Simulation summary

compound	space group	functional	result
Ba₂(AsO₄)Cl	Pbcm, no. 57	r2SCAN meta-GGA	volume 20.6 Å3/atom
Y₄N₂Te₃	Pnna, no. 52	HSE06 hybrid DFT	calculated band gap E_g 2.23 eV